Sc₃BO₆ in Cmc2₁, no. 36 was studied in r2SCAN shifted to the HSE06 gap, where its direct optical absorption onset E_onset at 1 μm⁻¹ equals 5.88 eV, its calculated onset energy in excess of the band gap E_g equals 0.26 eV, its direct optical absorption onset E_onset at 10 μm⁻¹ equals 6.28 eV, its absorption coefficient at 589 nm from direct transitions equals 0.00 per μm and its ideal solar cell efficiency η (thickness L = 0.5 μm, direct absorption) equals 0.0 %.
TlLa₂ScO₆ in P2₁/c, no. 14 was studied in r2SCAN shifted to the HSE06 gap, where its direct optical absorption onset E_onset at 1 μm⁻¹ equals 4.73 eV, its calculated onset energy in excess of the band gap E_g equals 0.52 eV, its direct optical absorption onset E_onset at 10 μm⁻¹ equals 4.89 eV, its absorption coefficient at 589 nm from direct transitions equals 0.00 per μm and its ideal solar cell efficiency η (thickness L = 0.5 μm, direct absorption) equals 0.0 %.
Within r2SCAN+rVV10 shifted to the HSE06 gap, C₇H₆N₄NiS₂ in P2₁/c, no. 14 is found to have a direct optical absorption onset E_onset at 1 μm⁻¹ of 3.42 eV, a calculated onset energy in excess of the band gap E_g of 0.22 eV, a direct optical absorption onset E_onset at 10 μm⁻¹ of 3.87 eV, an absorption coefficient at 589 nm from direct transitions of 0.00 per μm and an ideal solar cell efficiency η (thickness L = 0.5 μm, direct absorption) of 1.5 %.
Ca₄ErO(BO₃)₃ in Cm, no. 8 was studied in r2SCAN shifted to the HSE06 gap (remark: 4f levels left out), where its direct optical absorption onset E_onset at 1 μm⁻¹ equals 6.93 eV, its calculated onset energy in excess of the band gap E_g equals 0.67 eV, its direct optical absorption onset E_onset at 10 μm⁻¹ equals 7.65 eV, its absorption coefficient at 589 nm from direct transitions equals 0.00 per μm and its ideal solar cell efficiency η (thickness L = 0.5 μm, direct absorption) equals 0.0 %.
Hf2O(PO4)2 in Cmce was studied in r2SCAN shifted to the HSE06 gap, where its direct optical absorption onset E_onset at 1 μm⁻¹ equals 6.89 eV, its calculated onset energy in excess of the band gap E_g equals 0.16 eV, its direct optical absorption onset E_onset at 10 μm⁻¹ equals 7.05 eV, its absorption coefficient at 589 nm from direct transitions equals 0.00 per μm and its ideal solar cell efficiency η (thickness L = 0.5 μm, direct absorption) equals 0.0 %.
KTlTeO₃ in P3̄, no. 147 was studied in r2SCAN shifted to the HSE06 gap, where its direct optical absorption onset E_onset at 1 μm⁻¹ equals 3.74 eV, its calculated onset energy in excess of the band gap E_g equals 0.30 eV, its direct optical absorption onset E_onset at 10 μm⁻¹ equals 4.58 eV, its absorption coefficient at 589 nm from direct transitions equals 0.00 per μm and its ideal solar cell efficiency η (thickness L = 0.5 μm, direct absorption) equals 0.4 %.
kotoite-type Mn₃(BO₃)₂ was studied in r2SCAN+U shifted to the HSE06 gap, where its direct optical absorption onset E_onset at 1 μm⁻¹ equals 5.13 eV, its calculated onset energy in excess of the band gap E_g equals 0.93 eV, its direct optical absorption onset E_onset at 10 μm⁻¹ equals 5.95 eV, its absorption coefficient at 589 nm from direct transitions equals 0.00 per μm and its ideal solar cell efficiency η (thickness L = 0.5 μm, direct absorption) equals 0.0 %.
Within r2SCAN shifted to the HSE06 gap, NaLi3(NO3)4 in R32 is found to have a direct optical absorption onset E_onset at 1 μm⁻¹ of 5.59 eV, a calculated onset energy in excess of the band gap E_g of 0.67 eV, a direct optical absorption onset E_onset at 10 μm⁻¹ of 6.31 eV, an absorption coefficient at 589 nm from direct transitions of 0.00 per μm and an ideal solar cell efficiency η (thickness L = 0.5 μm, direct absorption) of 0.0 %.
Within r2SCAN shifted to the HSE06 gap, Rb₂NaPuOF₅ in I4mm, no. 107 is found to have a direct optical absorption onset E_onset at 1 μm⁻¹ of 4.05 eV, a calculated onset energy in excess of the band gap E_g of 0.38 eV, a direct optical absorption onset E_onset at 10 μm⁻¹ of 6.02 eV, an absorption coefficient at 589 nm from direct transitions of 0.00 per μm and an ideal solar cell efficiency η (thickness L = 0.5 μm, direct absorption) of 0.2 %.
Within r2SCAN+U+rVV10 shifted to the HSE06 gap, Mn(NH₃)₂F₂ in C2/m, no. 12 is found to have a direct optical absorption onset E_onset at 1 μm⁻¹ of 5.49 eV, a calculated onset energy in excess of the band gap E_g of 1.11 eV, a direct optical absorption onset E_onset at 10 μm⁻¹ of 7.94 eV, an absorption coefficient at 589 nm from direct transitions of 0.00 per μm and an ideal solar cell efficiency η (thickness L = 0.5 μm, direct absorption) of 0.0 %.
C₁₆H₁₄O₄ in P1̄, no. 2 was studied in r2SCAN+rVV10 shifted to the HSE06 gap, where its direct optical absorption onset E_onset at 1 μm⁻¹ equals 2.80 eV, its calculated onset energy in excess of the band gap E_g equals 0.01 eV, its direct optical absorption onset E_onset at 10 μm⁻¹ equals 2.83 eV, its absorption coefficient at 589 nm from direct transitions equals 0.00 per μm and its ideal solar cell efficiency η (thickness L = 0.5 μm, direct absorption) equals 6.6 %.
Within r2SCAN+U shifted to the HSE06 gap, Ra2CoF6 in I4/mmm is found to have a direct optical absorption onset E_onset at 1 μm⁻¹ of 6.87 eV, a calculated onset energy in excess of the band gap E_g of 1.82 eV, a direct optical absorption onset E_onset at 10 μm⁻¹ of 6.93 eV, an absorption coefficient at 589 nm from direct transitions of 0.00 per μm and an ideal solar cell efficiency η (thickness L = 0.5 μm, direct absorption) of 0.0 %.
Sr₂BiNbO₆ in P4mm, no. 99 was studied in r2SCAN shifted to the HSE06 gap, where its direct optical absorption onset E_onset at 1 μm⁻¹ equals 3.51 eV, its calculated onset energy in excess of the band gap E_g equals 0.39 eV, its direct optical absorption onset E_onset at 10 μm⁻¹ equals 3.79 eV, its absorption coefficient at 589 nm from direct transitions equals 0.00 per μm and its ideal solar cell efficiency η (thickness L = 0.5 μm, direct absorption) equals 1.2 %.
orthorhombic Gd₂Mo₃O₁₂ was studied in r2SCAN shifted to the HSE06 gap, where its direct optical absorption onset E_onset at 1 μm⁻¹ equals 5.23 eV, its calculated onset energy in excess of the band gap E_g equals 0.14 eV, its direct optical absorption onset E_onset at 10 μm⁻¹ equals 5.56 eV, its absorption coefficient at 589 nm from direct transitions equals 0.00 per μm and its ideal solar cell efficiency η (thickness L = 0.5 μm, direct absorption) equals 0.0 %.
Within r2SCAN+rVV10 shifted to the HSE06 gap, RbNa₂AsS₄ in I4̄2m, no. 121 is found to have a direct optical absorption onset E_onset at 1 μm⁻¹ of 3.83 eV, a calculated onset energy in excess of the band gap E_g of 0.62 eV, a direct optical absorption onset E_onset at 10 μm⁻¹ of 4.34 eV, an absorption coefficient at 589 nm from direct transitions of 0.00 per μm and an ideal solar cell efficiency η (thickness L = 0.5 μm, direct absorption) of 0.6 %.
Within r2SCAN+rVV10 shifted to the HSE06 gap, C₄H₁₂Cl₂CuN₂₀ in P4nc, no. 104 is found to have a direct optical absorption onset E_onset at 1 μm⁻¹ of 4.67 eV, a calculated onset energy in excess of the band gap E_g of 0.94 eV, a direct optical absorption onset E_onset at 10 μm⁻¹ of 6.80 eV, an absorption coefficient at 589 nm from direct transitions of 0.00 per μm and an ideal solar cell efficiency η (thickness L = 0.5 μm, direct absorption) of 0.1 %.
Sr₄CaAu₂O₈ in I4/mmm, no. 139 was studied in r2SCAN shifted to the HSE06 gap, where its direct optical absorption onset E_onset at 1 μm⁻¹ equals 3.71 eV, its calculated onset energy in excess of the band gap E_g equals 0.88 eV, its direct optical absorption onset E_onset at 10 μm⁻¹ equals 4.68 eV, its absorption coefficient at 589 nm from direct transitions equals 0.00 per μm and its ideal solar cell efficiency η (thickness L = 0.5 μm, direct absorption) equals 0.8 %.
MgV₂O₄ in C2/c, no. 15 was studied in r2SCAN+U shifted to the HSE06 gap, where its direct optical absorption onset E_onset at 1 μm⁻¹ equals 2.86 eV, its calculated onset energy in excess of the band gap E_g equals 0.23 eV, its direct optical absorption onset E_onset at 10 μm⁻¹ equals 2.96 eV, its absorption coefficient at 589 nm from direct transitions equals 0.00 per μm and its ideal solar cell efficiency η (thickness L = 0.5 μm, direct absorption) equals 5.9 %.
Within r2SCAN shifted to the HSE06 gap, LaZr₃F₁₅ in R3m, no. 160 is found to have a direct optical absorption onset E_onset at 1 μm⁻¹ of 8.34 eV, a calculated onset energy in excess of the band gap E_g of 0.05 eV, a direct optical absorption onset E_onset at 10 μm⁻¹ of 8.52 eV, an absorption coefficient at 589 nm from direct transitions of 0.00 per μm and an ideal solar cell efficiency η (thickness L = 0.5 μm, direct absorption) of 0.0 %.
RbUTaO6 in Imma was studied in r2SCAN shifted to the HSE06 gap+SOC, where its direct optical absorption onset E_onset at 1 μm⁻¹ equals 3.48 eV, its calculated onset energy in excess of the band gap E_g equals 0.22 eV, its direct optical absorption onset E_onset at 10 μm⁻¹ equals 4.37 eV, its absorption coefficient at 589 nm from direct transitions equals 0.00 per μm and its ideal solar cell efficiency η (thickness L = 0.5 μm, direct absorption) equals 1.2 %.
Within r2SCAN shifted to the HSE06 gap, La₃O₃(AsO₄) in C2/m, no. 12 is found to have a direct optical absorption onset E_onset at 1 μm⁻¹ of 5.57 eV, a calculated onset energy in excess of the band gap E_g of 0.23 eV, a direct optical absorption onset E_onset at 10 μm⁻¹ of 6.61 eV, an absorption coefficient at 589 nm from direct transitions of 0.00 per μm and an ideal solar cell efficiency η (thickness L = 0.5 μm, direct absorption) of 0.0 %.
Within r2SCAN shifted to the HSE06 gap, Tl2PbNpF8 in I-4m2 is found to have a direct optical absorption onset E_onset at 1 μm⁻¹ of 3.56 eV, a calculated onset energy in excess of the band gap E_g of 0.11 eV, a direct optical absorption onset E_onset at 10 μm⁻¹ of 6.55 eV, an absorption coefficient at 589 nm from direct transitions of 0.00 per μm and an ideal solar cell efficiency η (thickness L = 0.5 μm, direct absorption) of 0.6 %.
KSi2O3N in P6322 was studied in r2SCAN shifted to the HSE06 gap, where its direct optical absorption onset E_onset at 1 μm⁻¹ equals 5.94 eV, its calculated onset energy in excess of the band gap E_g equals 0.36 eV, its direct optical absorption onset E_onset at 10 μm⁻¹ equals 7.80 eV, its absorption coefficient at 589 nm from direct transitions equals 0.00 per μm and its ideal solar cell efficiency η (thickness L = 0.5 μm, direct absorption) equals 0.0 %.
NbON in C2/m was studied in r2SCAN shifted to the HSE06 gap, where its direct optical absorption onset E_onset at 1 μm⁻¹ equals 2.90 eV, its calculated onset energy in excess of the band gap E_g equals 0.21 eV, its direct optical absorption onset E_onset at 10 μm⁻¹ equals 3.06 eV, its absorption coefficient at 589 nm from direct transitions equals 0.00 per μm and its ideal solar cell efficiency η (thickness L = 0.5 μm, direct absorption) equals 5.3 %.